## glassy AlOF, ligand transfer F* + SnCl4 → Cl* + SnFCl3, which hands Cl to a top Al atom (originally bonded to 4 F and 2 O), 1.39 nm² cell
r²SCAN+rVV10 results
remark: one site of one small amorphous model; the starting site has a lower form
Bader charge on the reacting F atom in the transition state: -0.81 e
Bader charge on the reacting Sn atom in the transition state: 2.20 e
Bader charge on the reacting Cl atom in the transition state: -0.83 e

## clean (010)-oriented β-Ga₂O₃ surface, etch step (*F)(*O)2(*OH)GaF2 → the surface without it + GaF3(g) (GaF3 leaving; once the site has reacted with 3 HF), 1.37 nm² cell
r²SCAN+rVV10 results
remark: it's only for a move to another site; the saddle may be that of another motion; the surface is metastable, as it has a lower form; charges from the smooth valence density
Bader charge on the reacting F in the TS: -0.74 e

## β-Si3N4(0001) with 6.0 F and 6.0 NH per nm², ligand transfer F* + SiCl(CH3)3 → Cl* + SiF(CH3)3, which hands Cl to a top Si atom (originally bonded to 3 N and 1 F), 1.50 nm² cell
r²SCAN+rVV10 results
Bader charge on the reacting F atom in the transition state: -0.92 e
Bader charge on the reacting Cl atom in the transition state: -0.73 e